First-principles data

DFT (r2SCAN) predicts that D023-ZrGa3 [I4/mmm] has a shear modulus of 76 GPa and a Young's modulus of 185 GPa. HSEsol gives Cs16Cu16PoSe15 [Fmm2] a theoretical Eg of 2.38 eV. DFT (r2SCAN) gives a H interstitial in B20 CoSi a binding energy of an extra hydrogen atom to the host lattice of -1.00 eV, a V(host + one H atom) − V(host) of 2.6 Å^3 and a Δμ_tot of the cell upon incorporation of a single H atom of 0.00 μB. r2SCAN0 predicts that Ba16Zr7RuO32 [P4/mmm, No. 123] has a density of 6.19 g/cc and a decomposition energy (negative if stable) of -4 meV/atom. DFT (r2SCAN) gives GdPd2Al3 [P6/mmm, No. 191] a surface energy for the energetically favored orientation and termination of 1.27 J/m^2. DFT (r2SCAN) gives Y2MgNi2 [P4/mbm, No. 127] a lowest energy change on exchanging the positions of two dissimilar atoms of 1.09 eV. derived from HSE06, and from the study of doping limits (r2SCAN, against HSE06's band edges) predicts that NaMgSb [P4/nmm] has a width of the Fermi-level window between the doping limits of 1.93 eV. DFT (r2SCAN) predicts that PrPd3Zn2 [P6/mmm, No. 191] has a volume per atom of 17.8 A^3/atom. DFT (r2SCAN) predicts that Na5Hg2 [C2/c, No. 15] has a theoretical Eg of 0.00 eV. r2SCAN+U predicts that KLuMnWO6 [P21, No. 4] has a density of 7.33 g/cc and a decomposition energy (negative if stable) of 25 meV/atom. r2SCAN (on a learned potential's structures, which DFT didn't relax again where its forces were small, with any size correction from that potential's own relaxations) gives Sr4CoO6 [R-3c, No. 167] (remark: here with no correction for the supercell's size) a migration energy for vacancy-mediated O diffusion along the most favorable pathway of 0.79 eV. Measurements on GeTe (R3m) find a density of 6.2 g/cm³ (approximate) and a cohesive energy of 589 kJ/mol (heats of formation). r2SCAN+rVV10 gives alpha-GeTe [R3m, No. 160] a density of 6.11 g/cc and an atomisation energy per atom of 3.31 eV atom⁻¹.